First-principles data

formula	symmetry	case	theory	remark	result
rhombohedral ScCd2SbO6	R3, no. 146	-	r2SCAN	-	mean atomic volume 12.2 Å^3/atom
tetragonal MoTi4Te4	I4/m, no. 87	-	r2SCAN+rVV10	-	mean atomic volume 22.4 Å^3/atom
HgZnSe2	I-42d	-	r2SCAN+rVV10	-	magnetic moment 0.00 μ_B/atom
cubic Ta3TiN4	Pm-3m, no. 221	-	r2SCAN	-	photon-energy span of the optically clear window above the lowest-lying plasmon mode 0.00 eV; width of the hyperbolic energy window 0.00 eV; chroma C* 3; CIELAB lightness 96; a* (CIE 1976 L*a*b*) -1; color coordinate b* 3
triclinic SnZnF4	P-1, no. 2	-	HSE06	-	calculated Eg^dir 4.11 eV
tetragonal In2GeTe	I-42d, no. 122	-	PBEsol	-	density ρ 5.53 g/cm^3; decomposition energy (negative if stable) 44 meV per atom; electronic DOS g(EF) 0.00 per eV per atom
GeSiTe3	P-31m	-	r2SCAN+rVV10	-	bulk modulus 31 GPa
zinc-blende CoO	F-43m	-	HSE06	-	calculated bandgap energy 2.37 eV
Pt7Cu	Fm-3m	(211) surface	r2SCAN	-	surface energy 1.98 J m-2
tetragonal ZrTe4	P4/mcc, no. 124	-	optB86b-vdW	-	formation energy from the elements -0.57 eV/atom
D023-ZrGa3	I4/mmm	-	LDA	-	bulk modulus 117 GPa
monoclinic BaS2	C2/c, no. 15	-	r2SCAN+rVV10	-	magnetic moment 0.00 μ_B/atom
rhombohedral ordered Cd0.8Zn0.2Se	R3m, no. 160	-	r2SCAN+rVV10, without spin-orbit coupling, at 300 K	-	electron density-of-states effective mass 0.10 m0; hole DOS mass 1.61 m0
tetragonal VScO	P4/nmm, no. 129	-	r2SCAN	-	density ρ 5.14 g/cm^3; decomposition energy (negative if stable) -4 meV per atom; E_coh 5.98 eV/atom; electronic DOS g(EF) 0.37 per eV per atom
rhombohedral BiTlTe2	R-3m, no. 166	-	r2SCAN	-	lattice thermal conductivity κa at 300 K from r2SCAN BTE calculations 0.92 W m-1 K-1; lattice thermal cond. κ_latt ∥ b (T = 300 K, r2SCAN, Boltzmann eq.) 0.92 W m-1 K-1; c-axis lattice thermal conductivity at 300 K from the Boltzmann transport equation with r2SCAN 0.70 W m-1 K-1; phonon mean free path at which the normalized cumulative κL reaches 0.5 (BTE with r2SCAN, T = 300 K) 8.2 nm; isotope-pure κph at T = 300 K, averaged over directions (BTE, r2SCAN) 0.85 W m-1 K-1; four-phonon contribution to the total scattering rate of heat-carrying phonons at 300 K (BTE, r2SCAN) 18.7 %
rhombohedral ordered Bi2Te1.5S1.5	R3m, no. 160	-	AMSET without the carriers' screening of phonons (r2SCAN's bands fitted to HSE06's, with spin-orbit coupling)	-	electron mobility at 600 K (AMSET) 22 cm2/V·s; maximum n-type power factor at 600 K (AMSET) 2.3 μW/(cm K²); n-type Seebeck coefficient S (10¹⁹ cm⁻³, 600 K, AMSET) -39 uV/K; peak dimensionless figure of merit for electron carriers at 600 K with an assumed phonon thermal conductivity κph 0.10; AMSET electron mobility along the second-best axis at 600 K 31 cm2/V·s; inverse electron lifetime due to polar phonons in the impurity-free crystal at 600 K 156.5 per ps
wurtz-stannite CdLi2GeO4	-	-	r2SCAN	without LO-TO splitting	maximum zone-center phonon frequency (no LO-TO splitting) 773 1/cm
monoclinic Sn2In6Pd	C2, no. 5	-	r2SCAN+rVV10	-	formation energy from the elements -0.12 eV/atom
BiTa7O19	P-6c2	(0001) surface	r2SCAN	-	surface energy 1.56 J m-2
cubic IrZrSb	F-43m, no. 216	-	r2SCAN	-	shear modulus 77 GPa; Young's modulus of elasticity 199 GPa
HfTe	P4/nmm	-	r2SCAN	-	shear modulus 28 GPa; Young's modulus of elasticity 70 GPa
Zn3Al2Te6	C2	-	r2SCAN+rVV10	-	formation energy from the elements -0.54 eV/atom
rhombohedral Zn7Sr2(10-14) surface	R-3m, no. 166	-	r2SCAN	-	surface energy 0.80 J m-2
Pd8In2Sb	P4/mmm	-	the bands' velocities (r2SCAN, with PBEsol's spin-orbit correction)	-	bare plasma frequency from the r2SCAN functional, after any correction for spin-orbit effects 4.13 eV
hexagonal Y10Ge3Bi3	P-62m, no. 189	-	r2SCAN	the magnetic order is undecided	magnetic moment 0.00 μ_B/atom
orthorhombic ordered Sn0.5Ge0.5Se	Pmc2_1, no. 26	-	vdW-DF-cx	-	calculated Eg^dir 0.82 eV
monoclinic RhAs2	P2_1/c, no. 14	-	r2SCAN, quasi-harmonic to first order	-	mean linear thermal expansion coefficient at 300 K from r2SCAN 7.1 ppm/K; mean linear CTE (300–1000 K, r2SCAN) 7.5 ppm/K; average Grüneisen parameter at 300 K (r2SCAN) 1.40; isochoric temperature derivative of pressure at 300 K from r2SCAN 3.04 MPa/K
triclinic ordered CuIn0.5Al0.5SeS	P1, no. 1	-	r2SCAN	-	ε∞ (r2SCAN) 7.66
trigonal TaTiGdO6	P312, no. 149	-	r2SCAN+U	-	shear modulus 74 GPa; Young's modulus of elasticity 193 GPa
orthorhombic CrCuO4	Cmcm, no. 63	-	r2SCAN+U	without LO-TO splitting	maximum zone-center phonon frequency (no LO-TO splitting) 1026 1/cm
CsAuCl4	C2/c	(11-1) surface	r2SCAN+rVV10	-	surface energy 0.24 J m-2
monoclinic SnCdCu2TeSe3	Cm, no. 8	-	r2SCAN+rVV10	without scattering by electrons	lattice thermal conductivity κa at 300 K from r2SCAN BTE calculations 4.29 W m-1 K-1; lattice thermal cond. κ_latt ∥ b (T = 300 K, r2SCAN, Boltzmann eq.) 4.29 W m-1 K-1; c-axis lattice thermal conductivity at 300 K from the Boltzmann transport equation with r2SCAN 3.85 W m-1 K-1; isotope-pure κph at T = 300 K, averaged over directions (BTE, r2SCAN) 4.11 W m-1 K-1; lattice thermal conductivity along the most conductive direction at 300 K (BTE, r2SCAN) 4.29 W m-1 K-1